Simulation summary

crystal; space group; theory; average Te nearest-neighbor distance [angstrom]; average S nearest-neighbor distance [angstrom]
BeMg₃STe₃; Cm, No. 8; DFT (r2SCAN); 2.477; 2.455